Calculated properties

With LAK on r2SCAN geometries, we obtain for a Ga atom (bonded to 4 O; 2.67 Å from the defect) at interstitial H (charge +1; as a hydroxyl; nearest metals Zn at 2.5 Å, Ga at 2.5 Å, Ga at 2.6 Å, Zn at 2.6 Å and Ga at 2.7 Å) in amorphous In-Ga-Zn oxide (In:Ga:Zn = 1:4:1) (remark: such values missed their lab check; a learned potential made the glass) a quadrupole coupling C_Q of ⁷¹Ga of 7.1 MHz.

With r²SCAN, we obtain for a Ga atom (bonded to 4 O; 3.57 Å from the defect) at interstitial H (charge -1; as a hydroxyl; nearest metals Zn at 2.4 Å, In at 2.7 Å, In at 2.8 Å, In at 2.8 Å and Ga at 3.4 Å) in amorphous In-Ga-Zn-O (In:Ga:Zn = 4:2:3) (remark: such values missed their lab check; a learned potential made the glass; it may ionize in a larger cell; metals trap two of the electrons, and in HSE06 such forms are almost never as stable as charge +1; includes a lasting rearrangement of the glass) a quadrupole coupling C_Q of ⁷¹Ga of 10.4 MHz and a field-gradient asymmetry η of 0.41.

Calculations on a Ga atom (bonded to 5 O at 1.88 to 2.06 Å) in a-In-Ga-O (cation ratio In:Ga = 2:1) (defect-free, quenched sample 8) with LAK on r2SCAN geometries (remark: such values missed their lab check; a learned potential made the glass) yield a quadrupole coupling C_Q of ⁷¹Ga of -17.8 MHz.

With LAK on r2SCAN geometries, we obtain for a Ga atom (neighbours O at 1.84, 1.92, 2.00 and 2.02 Å; H at 1.75 Å; nearest metal In at 3.04 Å; 1.75 Å from the defect) at an O vacancy holding one H (charge +1; as H on metal; the missing O was bonded to 2 In and 1 Ga; nearest metals Ga at 1.8 Å, In at 2.2 Å, In at 2.3 Å, In at 3.6 Å and Ga at 3.7 Å) in amorphous In-Ga-Zn-O (In:Ga:Zn = 3:2:1) (remark: such values missed their lab check; a learned potential made the glass) a quadrupole coupling C_Q of ⁷¹Ga of -13.9 MHz and a field-gradient asymmetry η of 0.71.

With LAK on r2SCAN geometries, we obtain for a Ga atom (bonded to 4 O at 1.84 to 1.89 Å) in amorphous Ga-Zn oxide (Ga:Zn = 2:1) (defect-free, quenched sample 6) (remark: such values missed their lab check; a learned potential made the glass) a quadrupole coupling C_Q of ⁷¹Ga of -14.9 MHz.

With HSE06 on r2SCAN geometries, we obtain for a Ga atom (neighbours O at 1.81, 1.83 and 1.85 Å; H at 1.67 Å; nearest metal Ga at 2.83 Å; 1.67 Å from the defect) at an O vacancy holding two H (charge +2; as one H on metal and a hydroxyl; the missing O was bonded to 3 Ga; nearest metals Ga at 1.8 Å, Ga at 1.8 Å, Ga at 2.5 Å, Ga at 3.3 Å and Ga at 3.4 Å) in a-Ga-Zn-O (cation ratio Ga:Zn = 5:1) (remark: such values missed their lab check; a learned potential made the glass) a quadrupole coupling C_Q of ⁷¹Ga of -16.3 MHz and a field-gradient asymmetry η of 0.14.

With HSE06 on r2SCAN geometries, we obtain for a Ga atom (bonded to 4 O; 3.81 Å from the defect) at an O vacancy with one H 2.2 Å away (charge -1; as H on metal; the missing O was bonded to 2 In and 1 Zn; the metals nearest to the vacant site are Zn at 1.7 Å, In at 2.0 Å, In at 2.4 Å, Zn at 2.9 Å and Ga at 3.5 Å) in amorphous In-Ga-Zn oxide (In:Ga:Zn = 2:1:2) (remark: such values missed their lab check; a learned potential made the glass; metals trap two of the electrons, and in HSE06 such forms are almost never as stable as charge +1) a quadrupole coupling C_Q of ⁷¹Ga of -14.3 MHz.

Calculations on a Ga atom (bonded to 4 O; 1.97 Å from the defect) at an O vacancy (charge +2; the missing O was bonded to 1 In and 2 Ga; nearest metals Ga at 2.0 Å, In at 2.0 Å, Ga at 3.0 Å, Ga at 3.1 Å and Ga at 3.5 Å) in amorphous In-Ga-Zn oxide (In:Ga:Zn = 2:3:1) with HSE06 on r2SCAN geometries (remark: such values missed their lab check; a learned potential made the glass) yield a quadrupole coupling C_Q of ⁷¹Ga of 20.9 MHz.

Calculations on a Ga atom (bonded to 5 O; to 4 O without the defect; 3.83 Å from the defect) at interstitial H (charge -1; as H on metal; nearest metals Zn at 1.6 Å, Zn at 1.7 Å, Zn at 2.8 Å, Zn at 2.8 Å and Ga at 3.0 Å) in amorphous In-Ga-Zn-O (In:Ga:Zn = 2:1:3) with r²SCAN (remark: such values missed their lab check; a learned potential made the glass; usually not the lowest form at this charge) yield a quadrupole coupling C_Q of ⁷¹Ga of 14.4 MHz and a field-gradient asymmetry η of 0.88.

With r2SCAN with semicore states, we obtain for a Ga atom (bonded to 4 O at 1.78 to 1.92 Å) in amorphous Ga-Zn oxide (Ga:Zn = 1:1) (defect-free, quenched sample 6) (remark: such values missed their lab check; a learned potential made the glass) a quadrupole coupling C_Q of ⁷¹Ga of 29.9 MHz.

Calculations on a Ga atom (bonded to 4 O; to 5 O without the defect; 3.08 Å from the defect) at an O vacancy (charge +2; the missing O was bonded to 3 Ga; nearest metals Ga at 2.1 Å, Ga at 2.4 Å, Ga at 3.0 Å, Ga at 3.1 Å and Ga at 3.6 Å) in a-In-Ga-O (cation ratio In:Ga = 1:5) with r²SCAN (remark: such values missed their lab check; a learned potential made the glass; includes a lasting rearrangement of the glass) yield a quadrupole coupling C_Q of ⁷¹Ga of -8.0 MHz and a field-gradient asymmetry η of 0.50.

Calculations on a Ga atom (bonded to 5 O; to 4 O without the defect; 2.47 Å from the defect) at interstitial H (charge -1; as a hydroxyl; nearest metals In at 2.4 Å, Ga at 2.4 Å, Ga at 2.5 Å, Ga at 2.8 Å and Ga at 3.1 Å) in a-In-Ga-O (cation ratio In:Ga = 1:1) with r²SCAN (remark: such values missed their lab check; a learned potential made the glass; it may ionize in a larger cell; metals trap two of the electrons, and in HSE06 such forms are almost never as stable as charge +1) yield a quadrupole coupling C_Q of ⁷¹Ga of -13.0 MHz and a field-gradient asymmetry η of 0.37.